When the etch step CH2F2(g) → CH2 (on 1 Si) + 2 F (each on 1 Si) (CH2F2 breaking its C-F bond) on bare 4H-SiC(11-20) (1.07 nm² cell) is calculated with HSE06-D3(BJ)//r²SCAN+rVV10 (remark: not checked against measurements), the adsorption energy of the reactant in the initial state, negative when bound is -0.57 eV.
When the removal of one surface atom as GeCl4(g) on partially Cl-substituted Ge(111):H (one H per top Ge atom, 7.2 H nm⁻² exchanged for Cl) (surface unit cell of 1.25 nm²) is calculated with RPBE//r²SCAN+rVV10 (remark: not checked against measurements; an upper bound), the removal energy at the easiest site found, with any ligands taken from the surface is 2.55 eV.
When a Zr atom (in Cl3Zr; bonded to 3 Cl, and to 2 O of the surface) of reacted ZrCl4 (split into Cl3Zr (on Al and O) and Cl (on Al)) on bare, unpassivated amorphous Al₂O₃ (0.90 nm⁻² coverage) is calculated with r²SCAN ΔSCF on r²SCAN+rVV10 geometries (remark: not checked against measurements; one small patch, and a learned potential made the glass; other products may be lower; less sure for a transition metal in a compound), the Zr 3d5/2 CLS relative to Zr coordinated to 4 Cl in an isolated ZrCl₄ molecule is -0.66 eV, the initial-state part of BE(Zr 3d5/2) − BE(3d5/2 of Zr bonded to 4 Cl in ZrCl₄ gas) is 0.14 eV and the electronic relaxation part of the zirconium 3d5/2 XPS shift, referenced to Zr attached to 4 Cl in ZrCl₄ vapour is -0.80 eV.
We ran HSE06-D3(BJ)//r²SCAN+rVV10 on the etch reaction PbF2(s) + 2 PMe3(g) → PbF2(PMe3)2(g) of PbF₂ bulk (Fm-3m) (remark: only r2SCAN+rVV10 has a lab check's verdict) and found that its ΔE_rxn per atom removed (overall reaction) is 0.89 eV.
We ran one-shot HSE06 on r²SCAN+rVV10 orbitals and geometries on a free-standing (001) film of 8 cation layers cut from tetragonal (P42/nmc) Hf0.5Zr0.5O2 (indexed on a 3.6 × 3.6 × 5.2 Å cell, Hf and Zr in alternate planes, with 2 H2O taken up on each face per 26 Å² cell) (remark: the same calculation in r2SCAN+rVV10 missed its lab check; it may have no barrier to the lower form; only metastable) and found that its surface energy per unit area (mean of both faces, relative to the crystal and free H2O at 0 K) is 0.12 J m-2 and its ΔE per adsorbed H₂O with respect to the clean film (negative when adsorption is favored) is -0.941 eV.
When the band of the free N-H stretch of hydrogen-bonded NH2 bonded to Hf and Si (the higher in wavenumber of 2 such; one mode per cell) at the reacting site before the step N-H* + N-Hf(NH2)3* → (N)2Hf(NH2)2* + NH3 (earlier: HfCl4 binds at N-H and loses Cl as HCl, then NH3 replaces the grafted group's Cl with NH2, releasing HCl (three times)) on β-Si₃N₄(0001) surface terminated with 6.0 NH₂ and 6.0 NH per nm² (1.5 nm² supercell) is calculated with rev-vdW-DF2 (remark: not checked against measurements), the IR band intensity per simulation cell (electric field along the surface normal) is 2.6 km/mol.
When an isolated Ti adatom at the A-type step (square microfacet) of Hf(0001) is calculated with PBEsol (remark: the same calculation in r2SCAN+rVV10 missed its lab check on metal adatoms), the E_ads at the step foot (vs. free atom, negative = bound) is -5.322 eV.
We ran HISS on an interfacial Ge dangling bond (Si₂Ge back-bonds) at SiO₂ on unstrained Si₀.₇₅Ge₀.₂₅(001) (0.9 Å into the Si0.75Ge0.25 from interface 1, total charge +1, reaction: Ge-H → bare Ge + H in a nearby bond) (remark: one path at one site in one model; the products have a lower arrangement; the same calculation in HSE06 missed its lab check) and found that its energy of the final state relative to the neutral passivated site alone and a hole at the valence-band edge of Si₀.₇₅Ge₀.₂₅ is 2.05 eV.
When the complex formed by a N vacancy and a B-on-Ga substitution (V_{N}–B_{Ga}) in GaN (gallium nitride) (net magnetization 0 μB (q = +3), 1 μB (q = +2)) is calculated with HSE06 (remark: one charge is never the lowest (negative U); such values missed their lab check), the E(q = +3, Req of q = +2) − E(q = +3, Req of q = +3) is 0.98 eV, the HR factor, q = +3, starting at the q = +2 geometry is 44, the effective vibrational quantum ħΩ at charge +3 along the generalized coordinate Q between charge states +3 and +2 is 20 meV, the E(q = +2, Req of q = +3) − E(q = +2, Req of q = +2) is 1.05 eV, the HR factor, q = +2, starting at the q = +3 geometry is 43 and the effective vibrational quantum ħΩ at charge +2 along the generalized coordinate Q between charge states +3 and +2 is 22 meV.
When a metal with a share of the trapped electrons at an O vacancy holding one H (charge -1; with two electrons trapped on metals) in amorphous InGaZnO₄ (a-InGaZnO₄) is calculated with HSE06 on r²SCAN geometries (remark: such values missed their lab check; a learned potential made the glass; some sites may ionize in a larger cell; some sites aren't minima in HSE06; some sites include a lasting rearrangement of the glass; most sites are probably less stable than at charge +1), the mean absolute ⁷¹Ga quadrupolar coupling constant C_Q over 36 sites where that atom is Ga is 22.0 MHz, the magnitude of the weakest ⁷¹Ga NMR quadrupolar coupling C_Q among 36 such Ga sites is 11.7 MHz, the maximum magnitude of C_Q(⁷¹Ga) over 36 such Ga sites is 41.7 MHz and the standard deviation (1σ) of the magnitude of the ⁷¹Ga quadrupolar coupling constant C_Q over 36 sites where that atom is Ga is 7.2 MHz.
We ran optB86b-vdW on r²SCAN geometries on vanadium in an interstitial position in orthorhombic TiSi₂ (titanium disilicide) (Fddd, no. 70) (remark: not checked against measurements) and found that its solution energy of V relative to bulk V is 2.51 eV.
We ran r2SCAN on a Ga atom (bonded to 4 O; 3.96 Å from the defect) at interstitial H (charge -1; as a hydroxyl; nearest metals Ga at 2.4 Å, Ga at 2.5 Å, In at 2.6 Å, Ga at 2.7 Å and In at 2.9 Å) in non-crystalline In–Ga–Zn oxide with [In]:[Ga]:[Zn] = 2:3:1 (remark: not checked against measurements; a learned potential made the glass; it may ionize in a larger cell; metals trap two of the electrons, and in HSE06 such forms are almost never as stable as charge +1; without the cell's charged background, about 0.2 eV higher per unit of positive charge; with the core hole its sign may differ) and found that its initial-state ΔBE(Ga 1s) vs. the Ga mean in the defect-free film is -0.11 eV and its initial-state Ga 1s core-level shift (CLS) from the same atom's binding energy in the pristine structure is -0.05 eV.
When the aqueous cleavage of the Ge-Ge bond of Ge(OGeH3)(GeH3)2-GeH3 (a cluster model of germanium under its native oxide) by water (+3 explicit H2O, pure H2O, associative) is calculated with LC-ωPBE-D3(BJ)/SMD//B3LYP-D4 (remark: this method missed its lab check), the Gibbs energy change ΔG for forming the prereaction complex from the separated reactants at 25 °C is 6.5 kJ mol⁻¹, the ΔG(INT1, adduct) at 25 °C relative to separated reactants is 142.1 kJ mol⁻¹, the free energy of the second transition state (Ge–Ge bond breaking) with respect to the isolated reactants at 25 °C is 155.8 kJ mol⁻¹, the G_rel of intermediate 2 after bond scission and attachment of a new group to the center (25 °C, reference: separated reactants) is 145.4 kJ mol⁻¹ and the G(product complex) − G(separated reactants) at 25 °C is 12.8 kJ mol⁻¹.
When a freestanding 0.66-nm-thick (112)-oriented thin film of tetragonal NbP (niobium phosphide) (I4₁md, no. 109) (thickness: 6 atomic layers, termination: asymmetric (Nb on top), adsorbate: F (ordered, top side only), coverage: 3.4 atoms/nm²) is calculated with RPBE on rescaled r²SCAN geometries (remark: functionals differ widely on its moments), the DOS at EF per conductor atom is 0.759 states/(eV atom).
When perovskite SrZrO3 with 1 Ca for Zr and 1 O vacancy in 8 formula units (lowest arrangement found, stress-free, space group P1, pseudocubic axes a ≤ b ≤ c, single domain at 0 K and fixed strain) is calculated with r²SCAN+rVV10 with PBEsol's Born charges and ε∞ (remark: this method missed its lab check; the cell is polar, so this may be a frozen ferroelectric's response), the mean static relative permittivity is 34.7, the static dielectric constant along a is 37.7, the total (electronic + ionic) dielectric constant along b is 35.3 and the εc(0) is 31.2.
We ran PBEsol on wurtzite ZnO doped with Sc (12.5% of cation sites), charge-compensated by cation vacancies (6.25% of cation sites) (cell relaxed to zero stress, single Zn₃₉Sc₆O₄₈ SQS, all units switched together via the layered hexagonal phase) (remark: not checked against measurements) and found that its switching barrier Eb is 54.6 meV per formula unit and its energy offset of the reversed-polarization state from the starting state, without dopant migration is 16.6 meV per formula unit.
We ran r²SCAN+rVV10//rev-vdW-DF2 on RhCl(CO)₂ adsorbed on the Rh(111) surface precovered with 15.9 × 10^14 Zn atoms/cm² (1.01 nm² surface supercell) (remark: the same calculation in rev-vdW-DF2 missed its lab check on clean surfaces; it may split as it lands; the slab's lower magnetic state isn't used) and found that its ΔE_ads (negative for stable adsorption) is -2.55 eV and its ΔE_ads relative to the clean surface (positive = weaker adsorption) is 1.59 eV.
We ran r2SCAN on (111) cleavage through a layer of substitutional Os on Ir sites in cubic Ir (iridium) (Fm-3m, no. 225) (Γ_Os = 3.91 nm⁻² (1 per 4 primitive 2D cells), cell charge q = 0, cleavage between atomic planes spaced by 2.22 Å, pre-cleavage state with Os in the host) and found that its net Bader charge of osmium is 0.32 e, its closest Os-Ir contact is 2.706 Å and its sheet-normal dilatation is 0.03 Å.
When an O atom (bonded to 3 In and 1 Ga; 3.13 Å from the defect) at an O vacancy (charge +2; the missing O was bonded to 2 In and 1 Ga; nearest metals Ga at 2.0 Å, In at 2.2 Å, In at 2.5 Å, Ga at 3.3 Å and Zn at 3.6 Å) in non-crystalline In–Ga–Zn oxide with [In]:[Ga]:[Zn] = 2:1:2 is calculated with HSE06 on r²SCAN geometries (remark: such values missed their lab check; a learned potential made the glass; includes a lasting rearrangement of the glass), the ¹⁷O quadrupole coupling constant (C_Q) is 2.70 MHz.
When the reaction La-O + H2 → La-H + H-O of one molecule with one La-O bond in amorphous La2Si2O7 (at one 2.36 Å bond picked for a low transition state and for a low product, with the attacked La bonded to 7 O, and the leaving O to 3 La at angles of 109° and 110° to the bond) is calculated with r²SCAN+rVV10 (remark: a learned potential made the glass), the computed supercell bandgap at the Γ point prior to insertion of the molecule is 4.51 eV and the computed Γ-point band gap of the supercell in the pre-reaction complex is 4.68 eV.
We ran DD-r²SCAN on the complex formed by a N-on-O substitution and a La-on-Zr substitution (N_{O}–La_{Zr}) in monoclinic zirconia (most stable geometry for each charge state) (remark: the supercell may bias an open shell's anisotropy; not checked against measurements) and found that its slope of defect formation energy vs. (001) biaxial tensile strain, charge state +3, Fermi level at VBM is -233 meV/% and its dE^f/dε under [100] uniaxial tension, charge state +3, EF = EV is -126 meV/%.
When the reaction H(surface) + HBr(g) → Br(surface) + H2(g) on diamond(100)-(2×1), with one H on each dimer atom, after replacing 11.9 H per nm² by Br (1.01 nm² cell) is calculated with rev-vdW-DF2//r²SCAN+rVV10 (remark: r2SCAN+rVV10 missed its lab check on metals; a rebuilt layer, which a real surface needn't reach), the avg. reaction energy, zero to current coverage is 1.71 eV and the average ΔE of reaction over the coverage range from 7.9 per nm² to the present coverage is 3.65 eV.
We ran RPBE//rev-vdW-DF2 on the reaction Ru(cymene)(chd)* → Ru(chd)* + cymene* on Ru(0001) precovered with 3.8 NH per nm² (1.59 nm² cell, chd: 1,3-cyclohexadiene, cymene: p-cymene) (remark: the clean surface's value is doubtful; DFT didn't follow the whole path; the saddle is mainly another motion than the bond's breaking; it binds differently on the clean surface) and found that its difference in gas-referenced transition-state energy between the covered and clean surfaces (covered − clean) is 0.81 eV.
We ran TASK on a C dangling bond (backed by three Si) with added F near the interface of SiO2 on 4H-SiC(11-20) (0.9 Å into the 4H-SiC from interface 2) (remark: one site in one model; a lower structure may be missing; the passivant doesn't stay bonded at the defect; the defect moves or rebonds away from this site; its depth differs with its charge; the same calculation in HSE06 missed its lab check) and found that its ε(0/-1) − E_VBM, 4H-SiC is 0.86 eV.